Computed values

crystal, space group, system, theory, remark, result
Au₂SrGe₂, I4/mmm, cell and coordinates from the r²SCAN meta-GGA, r2SCAN meta-GGA, -, mean Fermi velocity 9.81 ×10⁵ m/s
"CoSi thermal ALD recipe (substrate: Co/Si-terminated CoSi(100), pulse order: Co(acac)2, SiHCl₃, H₂)", -, "doses: 10 Pa for 2 s then 100 Pa for 10 s then 100 Pa for 10 s, with 5 s purges, acac: acetylacetonate", a mean-field microkinetic model on optB88-vdW//rev-vdW-DF2 (worse than guessing on published processes), "this model missed its lab check; growth from the precursor alone may be false; the model has no sink for the precursor's carbon, so any that stays limits growth; some by-products' volatility is assumed; etching; that may be false, as this functional puts deposition too far uphill; etching may be this functional's error", net Co growth per cycle (400 °C) -1.3 atoms/nm²; net Si growth per cycle (400 °C) -1.4 atoms/nm²
substitutional N at the O site in amorphous InGaZnO₄ quenched at 3 K/ps, -, "host O site with Ga/Zn/Zn/In neighbours originally at 1.88/2.02/2.10/2.29 Å, E_F at CB minimum, w.r.t. ½N₂ and ½O₂", HSE06 hybrid DFT, "a learned potential made the glass; not checked against measurements, and a related check on crystals missed; a single hole may be bound too weakly; one site in one model", formation energy (charge 0) 4.56 eV
bare W(110), -, "reaction Al(iBu)3 → Al(iBu)2* + iBu* (Al(iBu)3 = triisobutylaluminium), 1.48 nm² cell", RPBE//r2SCAN+rVV10, not checked against measurements, reaction energy (from the separated reactants to the adsorbed products) -0.74 eV
homogeneous gas reaction in which RhCl(PF₃)₂ and AlH(CH₃)₂ swap ligands to yield RhH(PF₃)₂ and Al(CH₃)₂Cl, -, -, ωB97M-V//ωB97X-D3(BJ), not checked against measurements, reaction enthalpy at 298 K -81.5 kJ/mol; Gibbs energy of reaction at 100 °C and 1 bar -83.8 kJ/mol; Gibbs energy of reaction at 200 °C and 1 bar -84.8 kJ/mol; Gibbs energy of reaction at 300 °C and 1 bar -86.0 kJ/mol; Gibbs energy of reaction at 400 °C and 1 bar -87.2 kJ/mol
SiHF₃(a) → SiF₃(a) + H(a) on the Ru(0001) facet, -, -, r2SCAN+rVV10//rev-vdW-DF2, the same calculation in rev-vdW-DF2 missed its lab check; it probably has a faster way to split; no saddle was found on the path, energy of the proposed path's top above the adsorbed reactant 0.16 eV; energy of the proposed path's top relative to the gas-phase reactant -0.18 eV
"Ge-doped t-Hf₀.₅Zr₀.₅O₂ (P42/nmc, 9.38% Ge on cation sites)", -, "stress-free, Zr₁₅Hf₁₄Ge₃O₆₄ SQS supercell, one configuration", r2SCAN+rVV10, -, volume per cation site 33.22 Å³
diamond cubic Si, -, "Al at a substitutional site neighboring Zn at a substitutional site (Al(Si)–Zn(Si)), charge 0, spin 1/2, about Cs symmetry, nucleus: Si with 3 Si at 2.34 to 2.37 Å and 1 Al at 2.41 Å, 4.52 Å from the atom with the most spin, mean of 2 alike", PBEsol on HSE06 geometries, the cell is far too small for this state; the isotropic part lacks core polarization, isotropic ²⁹Si hyperfine coupling a -3.50 MHz; axial ²⁹Si hyperfine coupling b (A∥ = a + 2b) -3.13 MHz
molybdenite (MoS₂), P6₃/mmc, interstitial Ta atom (Taᵢ), r2SCAN+rVV10 with HSE06 band edges, a lower state may be missing; such peaks were too low in GaN, emission peak if radiative (hole capture at charge +1) 0.90 eV
gas-phase dissociative ionization e⁻ + AlMe2(OMe) → AlMe2 + OCH3⁺ (rearranged) + 2 e⁻, -, -, B2GP-PLYP-D3(BJ)//ωB97X-D3(BJ), not checked against measurements, thermochemical threshold energy at 0 K 12.18 eV
"TiO₂ (rutile phase, 8-f.u. supercell, 2 Ti replaced with Ce)", -, "one quasi-random cell, stress-free, space group P1, the ideal rutile cell's axes a ≤ b, single domain at 0 K and fixed strain", DFT-LDA, "the same calculation in r2SCAN+rVV10 missed its lab check; the rutile cell is partly reconstructed; the cell is polar, so this may be a frozen ferroelectric's response; undoped rutile TiO2 comes out much too soft", "permittivity between fields of ±1 MV/cm (along a) 67.5; polarization induced by 1 MV/cm (along a, in the stiffer sense) 5.66 μC/cm²; energy density stored at 1 MV/cm (along a, in the stiffer sense) 2.80 J/cm³; polarization induced by 1 MV/cm (along a, in the softer sense) 6.11 μC/cm²; energy density stored at 1 MV/cm (along a, in the softer sense) 3.09 J/cm³"
clean RuAl(110) surface, -, "surface Al atom (bonded to 6 Ru and 3 Al, and to O of the adsorbate; 0.1 Å above the adsorbate-free surface's top heavy atom) beside intact adsorbed SO2, coverage 1.00 × 10¹⁴ cm⁻²", r2SCAN on r2SCAN+rVV10 geometries, -, "Bader charge of Al (ground state) 2.04 e; Bader charge of Al (with the core hole, counting its charge) 0.88 e"